Calculated properties

According to AM05, Y₃Cu₃AlIn₂ in Amm2 (remark: doubtful: it includes the strain energy of another functional's geometry) has an YCuIn–YCuAl mixing energy (P-62m endmembers as reference) of 1.131 meV atom⁻¹.